With r2SCAN+rVV10, we obtain for cubic Cs2Si2Te5 (space group P213) (temperature: 300) a lattice thermal conductivity in its best direction at 300 K by the Boltzmann equation in r2SCAN of 0.20 W/(m K), a mean lattice thermal conductivity with one isotope of each element at 300 K by the Boltzmann equation in r2SCAN of 0.20 W/(m K), a share of the heat-carrying phonons' scattering that is by four-phonon collisions at 300 K by the Boltzmann equation in r2SCAN of 13.0 %, a free path beyond which half of the heat is carried at 300 K by the Boltzmann equation in r2SCAN of 13.4 nm, a lattice thermal conductivity along a at 300 K by the Boltzmann equation in r2SCAN of 0.20 W/(m K) and a lattice thermal conductivity along b at 300 K by the Boltzmann equation in r2SCAN of 0.20 W/(m K). Calculations on rhombohedral CaZr2O2N2 (space group R-3m) with HSE06 yield a calculated band gap of 2.8 eV. With r2SCAN+rVV10, we obtain for rhombohedral CsPrS2 (space group R-3m) (remark: 4f moments left out) a net magnetic moment of 0.0 μB per atom. Calculations on orthorhombic KAl2GeAs (space group Pnma) with r2SCAN+rVV10 yield a net magnetic moment of 0.0 μB per atom. Calculations on monoclinic SrMo5O8 (space group P21/c) with HSE06 yield a calculated least direct gap of 0.68 eV. Calculations on rhombohedral Cs3Rb5(SH)4I4 (space group R3m) with r2SCAN+rVV10 yield a formation energy of -1.2 eV per atom. With Boltzmann equation in r2SCAN, we obtain for cubic Ag3Sn2Ge3P6 (space group I-43m) (temperature: 300) a mean width of the phonons, as a share of their frequency, at 300 K by the Boltzmann equation in r2SCAN of 2.59 %. With r2SCANh, we obtain for ZnO2 (space group Pa-3) an electronic permittivity of 3.55, a lowest optical vibration at Γ of 135 cm⁻¹ and a highest vibration at Γ, with the longitudinal shift of 933 cm⁻¹. With r2SCAN, we obtain for orthorhombic Be2PH (space group Cmcm) a formation energy of -0.2 eV per atom. Calculations on orthorhombic BaCaMgTe3 (space group Pnma) with r2SCAN yield a density of 4.57 g/cm³, an energy above competing phases of 27 meV/atom and a cohesive energy of 3.78 eV/atom. Calculations on rhombohedral GaGeTe (space group R-3m) with r2SCAN+rVV10 yield a net magnetic moment of 0.0 μB per atom. Calculations on CaRe2N4 (space group Pnnm) with HSE06 yield a calculated least direct gap of 2.55 eV. Calculations on the (10-11) surface of ScRh2In (space group P63/mmc) with r2SCAN yield a surface energy of 1.4 J/m². Calculations on Mn2HF3 (space group P2/m) with r2SCAN+U yield a largest atomic moment of 4.25 μB, a magnetisation of 0.00 T and a lead of parallel spins over the best other order of -35 meV per magnetic atom. With r2SCAN+rVV10, we obtain for the (100) surface of tetragonal SeO2 (space group P41212) (remark: perhaps lowered by a distortion) a surface energy of 0.2 J/m². Calculations on orthorhombic Ca3AgHClF3 (space group Imm2) with r2SCAN yield a volume of 18 Å³ per atom.